NiLaBN (P4/nmm, no. 129) | DFT (PBEsol) | D(E) averaged from about 0.2 eV below to about 0.2 eV above EF 0.417 states/eV per atom | modulus of rigidity (Hill average) 65.76 GPa | Hill-averaged Young's modulus 174.4 GPa | c11 249.3 GPa | c12 109.0 GPa | c13 141.2 GPa
VTi2Si3 (Amm2, no. 38), under 8 GPa pressure | DFT (r2SCAN) | longest center-to-vertex distance in the Ti coordination polyhedron 2.847 Å | (V − V0)/V0 -4.582 %